Simulation summary

| formula | method | result |
|---|---|---|
| orthorhombic Pd3S(110) on top of perovskite PrScO3(100) | r²SCAN+rVV10 | shortest interatomic distance across the interface 2.05 Å; interface dipole potential 0.61 eV |
| cubic Ir(110) on top of orthorhombic GeSe(100) | r²SCAN+rVV10 | shortest interatomic distance across the interface 2.40 Å; interface dipole potential 0.84 eV |
| hexagonal MoC(10-10) on top of rhombohedral Ge4As2Te7(0001) | r²SCAN+rVV10 | shortest interatomic distance across the interface 2.22 Å; interface dipole potential 0.86 eV |
| β′-NbRu(101) on top of anti-bixbyite Mg3P2(110) | r²SCAN+rVV10 | shortest interatomic distance across the interface 2.37 Å; interface dipole potential 1.04 eV |
| C15 YPt2(110) on top of rhombohedral Ba3W2O9(11-23) | r²SCAN+rVV10 | shortest interatomic distance across the interface 2.11 Å; interface dipole potential 0.81 eV |
| tetragonal Ta2Ni(211) on top of ε-GaSe(0001) | r²SCAN+rVV10 | shortest interatomic distance across the interface 2.38 Å; interface dipole potential -0.51 eV |
| monoclinic CuAl(001) on top of loellingite FeAs2(101) | r²SCAN+rVV10 | shortest interatomic distance across the interface 2.32 Å; interface dipole potential -0.45 eV |
| I4/mmm TiAl3(001) on Amm2 BaTiO3(010) | r²SCAN+rVV10 | shortest interatomic distance across the interface 1.83 Å; interface dipole potential 0.65 eV |
| tetragonal Zr9S2(001) on top of tetragonal CdZnTe2(001) [zincblende (100)] | r²SCAN+rVV10 | shortest interatomic distance across the interface 2.67 Å; interface dipole potential -0.69 eV |
| tetragonal Zr5Te4(110) on top of cubic AlAs(110) | r²SCAN+rVV10 | shortest interatomic distance across the interface 2.75 Å; interface dipole potential -0.97 eV |
| Td-TaIrTe4(001) on top of rock-salt KF(100) | r²SCAN+rVV10 | shortest interatomic distance across the interface 3.21 Å; interface dipole potential 0.30 eV |
| cubic LaTe(100) on top of hexagonal Si3N4(11-20) | r²SCAN+rVV10 | shortest interatomic distance across the interface 2.31 Å; interface dipole potential -3.40 eV |
| cubic RuAl(111) on top of monoclinic V2O5(001) | r²SCAN+rVV10 | shortest interatomic distance across the interface 1.77 Å; interface dipole potential -2.57 eV |
| tetragonal K2HgO2(001) on top of tetragonal PbTiO3(210) | r²SCAN+rVV10 | shortest interatomic distance across the interface 1.95 Å; interface dipole potential -3.55 eV |
| cubic Nb3Ge(111) on top of δ-ZnCl2(100) | r²SCAN+rVV10 | shortest interatomic distance across the interface 2.52 Å; interface dipole potential -0.92 eV |
| cubic HoTl(100) on top of tetragonal PdSe(001) | r²SCAN+rVV10 | shortest interatomic distance across the interface 2.57 Å; interface dipole potential -1.59 eV |
| trigonal SiTe2(01-11) on top of tetragonal SnF4(001) | r²SCAN+rVV10 | shortest interatomic distance across the interface 2.92 Å; interface dipole potential -2.32 eV |
| pyrite CoS2(100) on top of orthorhombic Sb2Se3(100) | r²SCAN+rVV10 | shortest interatomic distance across the interface 2.68 Å; interface dipole potential 0.29 eV |
| CsCl-type TmTl(100) on top of orthorhombic In4Se3(100) | r²SCAN+rVV10 | shortest interatomic distance across the interface 2.73 Å; interface dipole potential -1.50 eV |
| I4/mcm W2B(101) on F-43m CdTe(110) | r²SCAN+rVV10 | shortest interatomic distance across the interface 2.35 Å; interface dipole potential 0.34 eV |
| tetragonal Mo3B2(100) on top of hexagonal BN(0001) | r²SCAN+rVV10 | shortest interatomic distance across the interface 2.57 Å; interface dipole potential 1.35 eV |
| Pm-3m TbMg(100) on F-43m ZnSe(100) | r²SCAN+rVV10 | shortest interatomic distance across the interface 2.62 Å; interface dipole potential -2.74 eV |
| cubic Mo3Si(100) on top of tetragonal MnF2(100) | r²SCAN+rVV10 | shortest interatomic distance across the interface 2.08 Å; interface dipole potential -1.41 eV |
| Fm-3m NbN(100) on I-42d AgAlSe2(101) | r²SCAN+rVV10 | shortest interatomic distance across the interface 1.86 Å; interface dipole potential -1.42 eV |
| hexagonal Pr(0001) on top of monoclinic Zn2V2O7(021) | r²SCAN+rVV10 | shortest interatomic distance across the interface 2.30 Å; interface dipole potential -2.27 eV |
| Fm-3m LaS(100) on Pbcn Rh2S3(100) | r²SCAN+rVV10 | shortest interatomic distance across the interface 2.78 Å; interface dipole potential -3.07 eV |
| orthorhombic Co2Si(001) on top of orthorhombic MoO3(100) | r²SCAN+rVV10 | shortest interatomic distance across the interface 1.69 Å; interface dipole potential -1.79 eV |
| Cmcm HfSi2(010) on C2/m Sc2Si2O7(110) | r²SCAN+rVV10 | shortest interatomic distance across the interface 2.12 Å; interface dipole potential 0.73 eV |
| trigonal La2O3(0001) on top of cubic Si(111) | r²SCAN+rVV10 | shortest interatomic distance across the interface 1.69 Å |
| rhombohedral Bi(0001) on top of orthorhombic CaTiO3(010) | r²SCAN+rVV10 | shortest interatomic distance across the interface 2.93 Å; interface dipole potential -0.29 eV |
| hexagonal C(0001) on top of rhombohedral Bi2Se3(0001) | r²SCAN+rVV10 | shortest interatomic distance across the interface 3.65 Å; interface dipole potential -0.89 eV |
| orthorhombic InPO4(011) on top of rhombohedral LaAlO3(01-12) | r²SCAN+rVV10 | shortest interatomic distance across the interface 2.03 Å |